Calculated properties

DFT-r2SCAN run on C-type Y2O3, yttrium-site aluminum next to oxygen-site fluorine, net charge -1, at the Y lattice position having 6 O atoms 2.25 to 2.33 Å away (remark: such values missed their lab check, which had only other elements) finished: ΔEB(Y 3d) relative to the perfect crystal (initial state, mean of 2 atoms 3.3 Å from the defect centre) = -0.16 eV, Y 3d EB(defective) − EB(pristine) in the initial-state picture for an atom 3.6 Å from the defect centre = 0.04 eV, Y 3d EB(defective) − EB(pristine) in the initial-state picture for an atom 3.7 Å from the defect centre = -0.37 eV, Y 3d EB(defective) − EB(pristine) in the initial-state picture for an atom 4.1 Å from the defect centre = -0.37 eV, Y 3d EB(defective) − EB(pristine) in the initial-state picture for an atom 4.3 Å from the defect centre = -0.43 eV, Y 3d EB(defective) − EB(pristine) in the initial-state picture for an atom 4.4 Å from the defect centre = -0.26 eV